Simulation summary

HSE06 gives N on O's site next to a vacancy of O in rhombohedral LaAlO3 (R-3c) (remark: N_O–v_O(+5) may not be converged) a (5+/3+) transition level above the valence band of 0.95 eV and a (5+/3+) transition level below the conduction band of 4.52 eV.